Computed values

Calculations on the reaction N-H* + SiMe4 → N-SiMe3* + CH4 (first ligand exchange) on NH2/NH-terminated β-Si3N4(0001) (6.0 and 6.0 nm⁻², respectively) (1.50 nm² surface cell) with r2SCAN+rVV10 yield a final-state Si–N bond length (new bond) of 1.72 angstrom.